Computed values

According to r²SCAN+rVV10, a short-circuited TaN(111)/Hf0.5Zr0.5O2(001)/TaN(111) capacitor with a polar Pca2_1 film and Ta-terminated electrodes (8 cation planes thick, ordered alloy, rock-salt TaN strained to fit the film, abrupt single-domain model, polarization counted from cubic fluorite, with 1/2 O added for each outermost cation at its top interface, polarized toward the top interface, at the interface that the polarization points toward) (remark: not checked against measurements; an electrode reconstructed) has an interfacial separation (outermost film cations to first electrode plane) of 2.80 Å, a rumpling of the electrode's first atomic plane of 0.47 Å, an areal Bader charge density of the nearer half of the electrode of 4.57 e/nm², a Bader atomic charge averaged over the film's outermost O atoms of -1.30 e and a height of the film's outermost O atom relative to its last cation plane of 1.74 Å. According to HSE06 at r²SCAN's lattice, an interstitial H atom adjacent to a substitutional Ti impurity at the Hf site in HfSiO4 [I41/amd] (charge 0, C1 symmetry, local vibrational mode: the 3rd highest of 3, a bend or wag of H across its bond to O, in a phonon gap) (remark: its lab check passed, but had no case like this) has a harmonic vibrational frequency of 746 cm^-1.